isolated TiO2(101) slab of 6 cation layers cleaved from bulk anatase (I41/amd), 2×1 surface cell, unpassivated surfaces, 1 Ba_Ti and 1 V_O per 39 Å² supercell, dopants in the central layers of the slab; r2SCAN+rVV10 (remark: not checked against measurements); mean change on doping in the bond vectors of cation layer 1 (counted from the surface, mean of both faces) 0.03 Å; mean change on doping in the bond vectors of cation layer 2 (counted from the surface, mean of both faces) 0.09 Å; mean change on doping in the bond vectors of cation layer 3 (counted from the surface, mean of both faces) 0.54 Å
unsupported 6-cation-layer ZrO2 (-111) slab cleaved from the monoclinic P21/c phase, clean film with 2 Lu on the Zr sublattice and 1 O vacancy per cell (A = 44 Å²), Lu in the second-outermost cation layer; r2SCAN+rVV10 (remark: not checked against measurements; includes a move of the O vacancy to the surface); mean change on doping in the bond vectors of cation layer 1 (counted from the face near the dopants) 0.82 Å; mean change on doping in the bond vectors of cation layer 2 (counted from the face near the dopants) 0.37 Å; mean change on doping in the bond vectors of cation layer 3 (counted from the face near the dopants) 0.17 Å; mean change on doping in the bond vectors of cation layer 4 (counted from the face near the dopants) 0.09 Å; mean change on doping in the bond vectors of cation layer 5 (counted from the face near the dopants) 0.05 Å; mean change on doping in the bond vectors of cation layer 6 (counted from the face near the dopants) 0.04 Å
isolated TiO2(101) slab of 6 cation layers cleaved from bulk anatase (I41/amd), 2×1 cell with bare faces: 1 Ge substituted for Ti, 39 Å² cell, dopants in the central layers; r2SCAN+rVV10 (remark: not checked against measurements); mean change on doping in the bond vectors of cation layer 1 (counted from the surface, mean of both faces) 0.01 Å; mean change on doping in the bond vectors of cation layer 2 (counted from the surface, mean of both faces) 0.02 Å; mean change on doping in the bond vectors of cation layer 3 (counted from the surface, mean of both faces) 0.04 Å
a free-standing (001) film of 6 cation layers cut from monoclinic (P21/c) HfO2, 2×1 cell, bare, doped with 1 Ti for Hf per 53 Å² cell, dopants in the middle layers; r2SCAN+rVV10 (remark: not checked against measurements); mean change on doping in the bond vectors of cation layer 1 (counted from the surface, mean of both faces) 0.01 Å; mean change on doping in the bond vectors of cation layer 2 (counted from the surface, mean of both faces) 0.03 Å; mean change on doping in the bond vectors of cation layer 3 (counted from the surface, mean of both faces) 0.07 Å
a free-standing (101) film of 6 cation layers cut from tetragonal (P42/nmc) ZrO2, indexed on a 3.6 × 3.6 × 5.2 Å cell, bare, doped with 1 Ba for Zr and 1 O vacancy per 45 Å² cell, dopants in the outermost cation layer; r2SCAN+rVV10 (remark: not checked against measurements); mean change on doping in the bond vectors of cation layer 1 (counted from the face near the dopants) 0.60 Å; mean change on doping in the bond vectors of cation layer 2 (counted from the face near the dopants) 0.24 Å; mean change on doping in the bond vectors of cation layer 3 (counted from the face near the dopants) 0.06 Å; mean change on doping in the bond vectors of cation layer 4 (counted from the face near the dopants) 0.01 Å; mean change on doping in the bond vectors of cation layer 5 (counted from the face near the dopants) 0.01 Å; mean change on doping in the bond vectors of cation layer 6 (counted from the face near the dopants) 0.01 Å
a free-standing (001) film of 6 cation layers cut from monoclinic (P21/c) ZrO2, 2×1 cell, bare, doped with 1 Ta for Zr and 1 N for O per 54 Å² cell, dopants in the middle layers; r2SCAN+rVV10 (remark: not checked against measurements); mean change on doping in the bond vectors of cation layer 1 (counted from the surface, mean of both faces) 0.02 Å; mean change on doping in the bond vectors of cation layer 2 (counted from the surface, mean of both faces) 0.04 Å; mean change on doping in the bond vectors of cation layer 3 (counted from the surface, mean of both faces) 0.06 Å
unsupported (100) nanosheet comprising 6 cationic layers of orthorhombic Pca21-Hf0.5Zr0.5O2, polar axis c, Hf and Zr in alternating planes, 1×2 cell, bare, doped with 2 Nd for Hf and 1 O vacancy per 51 Å² cell, dopants in the outermost cation layer at the face with the lower vacuum level before doping; r2SCAN+rVV10 (remark: not checked against measurements; the doped film is only metastable); mean change on doping in the bond vectors of cation layer 1 (counted from the face with the higher vacuum level before doping) 0.02 Å; mean change on doping in the bond vectors of cation layer 2 (counted from the face with the higher vacuum level before doping) 0.03 Å; mean change on doping in the bond vectors of cation layer 3 (counted from the face with the higher vacuum level before doping) 0.05 Å; mean change on doping in the bond vectors of cation layer 4 (counted from the face with the higher vacuum level before doping) 0.17 Å; mean change on doping in the bond vectors of cation layer 5 (counted from the face with the higher vacuum level before doping) 0.42 Å; mean change on doping in the bond vectors of cation layer 6 (counted from the face with the higher vacuum level before doping) 0.99 Å
a free-standing (101) film of 6 cation layers cut from tetragonal (P42/nmc) Hf0.5Zr0.5O2, indexed on a 3.6 × 3.6 × 5.2 Å cell, Hf and Zr in alternate planes, with 2 H2O taken up on each face, doped with 1 Si for Hf per 45 Å² cell, dopants in the second cation layer at the face with the higher vacuum level before doping; r2SCAN+rVV10 (remark: not checked against measurements; sensitive to the arrangement of H); mean change on doping in the bond vectors of cation layer 1 (counted from the face with the higher vacuum level before doping) 0.21 Å; mean change on doping in the bond vectors of cation layer 2 (counted from the face with the higher vacuum level before doping) 0.30 Å; mean change on doping in the bond vectors of cation layer 3 (counted from the face with the higher vacuum level before doping) 0.15 Å; mean change on doping in the bond vectors of cation layer 4 (counted from the face with the higher vacuum level before doping) 0.05 Å; mean change on doping in the bond vectors of cation layer 5 (counted from the face with the higher vacuum level before doping) 0.02 Å; mean change on doping in the bond vectors of cation layer 6 (counted from the face with the higher vacuum level before doping) 0.01 Å
unsupported 6-cation-layer ZrO2 (001) slab cleaved from the monoclinic P21/c phase, p(2×1), clean surfaces, 1 Sn on Zr sites per 54 Å², dopants in the top cation layer; r2SCAN+rVV10 (remark: not checked against measurements); mean change on doping in the bond vectors of cation layer 1 (counted from the face near the dopants) 0.07 Å; mean change on doping in the bond vectors of cation layer 2 (counted from the face near the dopants) 0.05 Å; mean change on doping in the bond vectors of cation layer 3 (counted from the face near the dopants) 0.02 Å; mean change on doping in the bond vectors of cation layer 4 (counted from the face near the dopants) 0.01 Å; mean change on doping in the bond vectors of cation layer 5 (counted from the face near the dopants) 0.01 Å; mean change on doping in the bond vectors of cation layer 6 (counted from the face near the dopants) 0.00 Å
unsupported w-ZnO(0001) film (P6_3mc, 7 cation layers), 2×2 cell, with 2 × (OH⁻ added on the positive face and H⁺ added on the negative face), doped with 2 N for O and 1 O vacancy per 36 Å² cell, dopants in the middle layers; r2SCAN+rVV10 (remark: not checked against measurements); mean change on doping in the bond vectors of cation layer 1 (counted from the polarization's positive face) 0.01 Å; mean change on doping in the bond vectors of cation layer 2 (counted from the polarization's positive face) 0.01 Å; mean change on doping in the bond vectors of cation layer 3 (counted from the polarization's positive face) 0.03 Å; mean change on doping in the bond vectors of cation layer 4 (counted from the polarization's positive face) 0.74 Å; mean change on doping in the bond vectors of cation layer 5 (counted from the polarization's positive face) 0.33 Å; mean change on doping in the bond vectors of cation layer 6 (counted from the polarization's positive face) 0.05 Å
a free-standing (111) film of 6 cation layers cut from polar orthorhombic (Pca21) HfO2, polar axis c, with 1 × (OH⁻ added on the positive face and H⁺ added on the negative face), doped with 1 La for Hf and 1 interstitial H per 45 Å² cell, dopants in the outermost cation layer at the polarization's positive face; r2SCAN+rVV10 (remark: not checked against measurements; includes a lasting rearrangement of the host); mean change on doping in the bond vectors of cation layer 1 (counted from the polarization's positive face) 0.36 Å; mean change on doping in the bond vectors of cation layer 2 (counted from the polarization's positive face) 0.08 Å; mean change on doping in the bond vectors of cation layer 3 (counted from the polarization's positive face) 0.02 Å; mean change on doping in the bond vectors of cation layer 4 (counted from the polarization's positive face) 0.00 Å; mean change on doping in the bond vectors of cation layer 5 (counted from the polarization's positive face) 0.00 Å; mean change on doping in the bond vectors of cation layer 6 (counted from the polarization's positive face) 0.00 Å
unsupported 6-cation-layer Hf0.5Zr0.5O2 (-111) slab cleaved from the monoclinic P21/c phase, Hf and Zr in alternate planes, bare, doped with 1 Ta for Hf and 1 N for O per 44 Å² cell, dopants in the second cation layer; r2SCAN+rVV10 (remark: not checked against measurements); mean change on doping in the bond vectors of cation layer 1 (counted from the face near the dopants) 0.08 Å; mean change on doping in the bond vectors of cation layer 2 (counted from the face near the dopants) 0.10 Å; mean change on doping in the bond vectors of cation layer 3 (counted from the face near the dopants) 0.04 Å; mean change on doping in the bond vectors of cation layer 4 (counted from the face near the dopants) 0.02 Å; mean change on doping in the bond vectors of cation layer 5 (counted from the face near the dopants) 0.01 Å; mean change on doping in the bond vectors of cation layer 6 (counted from the face near the dopants) 0.00 Å
unsupported w-AlN(10-10) film (P6_3mc, 6 cation layers), 3×2 cell with bare faces: 1 Lu substituted for Al, 92 Å² cell, dopants in the central layers; r2SCAN+rVV10 (remark: not checked against measurements); mean change on doping in the bond vectors of cation layer 1 (counted from the surface, mean of both faces) 0.01 Å; mean change on doping in the bond vectors of cation layer 2 (counted from the surface, mean of both faces) 0.03 Å; mean change on doping in the bond vectors of cation layer 3 (counted from the surface, mean of both faces) 0.05 Å
unsupported 6-cation-layer ZrO2 (001) slab cleaved from the monoclinic P21/c phase, 2×1 cell, bare, 1 La_Zr + 1 H_i per 54 Å² cell, dopants in the second cation layer; r2SCAN+rVV10 (remark: not checked against measurements); mean change on doping in the bond vectors of cation layer 1 (counted from the face near the dopants) 0.19 Å; mean change on doping in the bond vectors of cation layer 2 (counted from the face near the dopants) 0.21 Å; mean change on doping in the bond vectors of cation layer 3 (counted from the face near the dopants) 0.10 Å; mean change on doping in the bond vectors of cation layer 4 (counted from the face near the dopants) 0.04 Å; mean change on doping in the bond vectors of cation layer 5 (counted from the face near the dopants) 0.02 Å; mean change on doping in the bond vectors of cation layer 6 (counted from the face near the dopants) 0.01 Å
unsupported 6-cation-layer ZrO2 (001) slab cleaved from the monoclinic P21/c phase, 2×1 cell, bare, doped with 1 N for O and 1 F for O per 54 Å² cell, dopants in the middle layers; r2SCAN+rVV10 (remark: not checked against measurements); mean change on doping in the bond vectors of cation layer 1 (counted from the surface, mean of both faces) 0.01 Å; mean change on doping in the bond vectors of cation layer 2 (counted from the surface, mean of both faces) 0.04 Å; mean change on doping in the bond vectors of cation layer 3 (counted from the surface, mean of both faces) 0.09 Å
unsupported 6-cation-layer Hf0.5Zr0.5O2 (-111) slab cleaved from the monoclinic P21/c phase, Hf and Zr in alternate planes, bare, doped with 1 N for O and 1 F for O per 44 Å² cell, dopants in the middle layers; r2SCAN+rVV10 (remark: not checked against measurements); mean change on doping in the bond vectors of cation layer 1 (counted from the surface, mean of both faces) 0.03 Å; mean change on doping in the bond vectors of cation layer 2 (counted from the surface, mean of both faces) 0.04 Å; mean change on doping in the bond vectors of cation layer 3 (counted from the surface, mean of both faces) 0.07 Å
a free-standing (-111) film of 6 cation layers cut from monoclinic (P21/c) ZrO2, bare, doped with 2 Nd for Zr and 1 O vacancy per 44 Å² cell, dopants in the second cation layer; r2SCAN+rVV10 (remark: not checked against measurements; includes a move of the O vacancy to the surface); mean change on doping in the bond vectors of cation layer 1 (counted from the face near the dopants) 0.80 Å; mean change on doping in the bond vectors of cation layer 2 (counted from the face near the dopants) 0.58 Å; mean change on doping in the bond vectors of cation layer 3 (counted from the face near the dopants) 0.22 Å; mean change on doping in the bond vectors of cation layer 4 (counted from the face near the dopants) 0.11 Å; mean change on doping in the bond vectors of cation layer 5 (counted from the face near the dopants) 0.06 Å; mean change on doping in the bond vectors of cation layer 6 (counted from the face near the dopants) 0.04 Å
a free-standing (-111) film of 6 cation layers cut from monoclinic (P21/c) HfO2, bare, doped with 2 Nd for Hf and 1 O vacancy per 44 Å² cell, dopants in the middle layers; r2SCAN+rVV10 (remark: not checked against measurements); mean change on doping in the bond vectors of cation layer 1 (counted from the surface, mean of both faces) 0.07 Å; mean change on doping in the bond vectors of cation layer 2 (counted from the surface, mean of both faces) 0.11 Å; mean change on doping in the bond vectors of cation layer 3 (counted from the surface, mean of both faces) 0.45 Å
unsupported (100) nanosheet comprising 6 cationic layers of orthorhombic Pca21-Hf0.5Zr0.5O2, polar axis c, Hf and Zr in alternating planes, 1×2 cell, bare, doped with 1 Zn for Hf and 1 O vacancy per 51 Å² cell, dopants in the outermost cation layer at the face with the lower vacuum level before doping; r2SCAN+rVV10 (remark: not checked against measurements); mean change on doping in the bond vectors of cation layer 1 (counted from the face with the higher vacuum level before doping) 0.01 Å; mean change on doping in the bond vectors of cation layer 2 (counted from the face with the higher vacuum level before doping) 0.01 Å; mean change on doping in the bond vectors of cation layer 3 (counted from the face with the higher vacuum level before doping) 0.02 Å; mean change on doping in the bond vectors of cation layer 4 (counted from the face with the higher vacuum level before doping) 0.09 Å; mean change on doping in the bond vectors of cation layer 5 (counted from the face with the higher vacuum level before doping) 0.25 Å; mean change on doping in the bond vectors of cation layer 6 (counted from the face with the higher vacuum level before doping) 0.61 Å
unsupported (010) nanosheet comprising 6 cationic layers of orthorhombic Pca21-HfO2, polarization along c, 2×1 supercell of 53 Å², unpassivated, 2 Y on Hf sites plus 1 V_O, dopants in the central layers; r2SCAN+rVV10 (remark: not checked against measurements; includes the doped film's leaving its phase); mean change on doping in the bond vectors of cation layer 1 (counted from the face with the higher vacuum level before doping) 0.11 Å; mean change on doping in the bond vectors of cation layer 2 (counted from the face with the higher vacuum level before doping) 0.35 Å; mean change on doping in the bond vectors of cation layer 3 (counted from the face with the higher vacuum level before doping) 0.57 Å; mean change on doping in the bond vectors of cation layer 4 (counted from the face with the higher vacuum level before doping) 0.45 Å; mean change on doping in the bond vectors of cation layer 5 (counted from the face with the higher vacuum level before doping) 0.45 Å; mean change on doping in the bond vectors of cation layer 6 (counted from the face with the higher vacuum level before doping) 0.27 Å
a free-standing (0001) film of 7 cation layers cut from wurtzite (P63mc) ZnO, 2×2 cell, with 2 × (OH⁻ added on the positive face and H⁺ added on the negative face), doped with 1 In for Zn and 1 N for O per 36 Å² cell, dopants in the outermost cation layer at the polarization's positive face; r2SCAN+rVV10 (remark: not checked against measurements); mean change on doping in the bond vectors of cation layer 1 (counted from the polarization's positive face) 0.30 Å; mean change on doping in the bond vectors of cation layer 2 (counted from the polarization's positive face) 0.07 Å; mean change on doping in the bond vectors of cation layer 3 (counted from the polarization's positive face) 0.02 Å; mean change on doping in the bond vectors of cation layer 4 (counted from the polarization's positive face) 0.01 Å; mean change on doping in the bond vectors of cation layer 5 (counted from the polarization's positive face) 0.01 Å; mean change on doping in the bond vectors of cation layer 6 (counted from the polarization's positive face) 0.00 Å
isolated TiO2(101) slab of 6 cation layers cleaved from bulk anatase (I41/amd), 2×1 surface cell, unpassivated surfaces, 2 In_Ti and 1 V_O per 39 Å² supercell, dopants in the central layers of the slab; r2SCAN+rVV10 (remark: not checked against measurements); mean change on doping in the bond vectors of cation layer 1 (counted from the surface, mean of both faces) 0.02 Å; mean change on doping in the bond vectors of cation layer 2 (counted from the surface, mean of both faces) 0.07 Å; mean change on doping in the bond vectors of cation layer 3 (counted from the surface, mean of both faces) 0.29 Å
unsupported (001) nanosheet comprising 6 cationic layers of orthorhombic Pca21-HfO2, P along c, 1×2 supercell, 2 × (OH⁻ on the P+ face, H⁺ on the P− face), 1 Ta_Hf and 1 N_O per 52 Å² cell, dopants in the central layers; r2SCAN+rVV10 (remark: not checked against measurements); mean change on doping in the bond vectors of cation layer 1 (counted from the polarization's positive face) 0.00 Å; mean change on doping in the bond vectors of cation layer 2 (counted from the polarization's positive face) 0.01 Å; mean change on doping in the bond vectors of cation layer 3 (counted from the polarization's positive face) 0.03 Å; mean change on doping in the bond vectors of cation layer 4 (counted from the polarization's positive face) 0.08 Å; mean change on doping in the bond vectors of cation layer 5 (counted from the polarization's positive face) 0.05 Å; mean change on doping in the bond vectors of cation layer 6 (counted from the polarization's positive face) 0.03 Å
t-ZrO2 (101) slab in vacuum (P42/nmc, 6 cation layers), hkl for a 3.6 × 3.6 × 5.2 Å cell, bare, 1 × (Zr → Be) and 1 V_O per 45 Å² cell, dopants mid-slab; r2SCAN+rVV10 (remark: not checked against measurements; the doped film is only metastable); mean change on doping in the bond vectors of cation layer 1 (counted from the surface, mean of both faces) 0.17 Å; mean change on doping in the bond vectors of cation layer 2 (counted from the surface, mean of both faces) 0.19 Å; mean change on doping in the bond vectors of cation layer 3 (counted from the surface, mean of both faces) 0.37 Å